* WPt6Ti5 [Cmmm]: r2SCAN-L density of states within about 0.4 eV of the Fermi level 0.831 states/eV per atom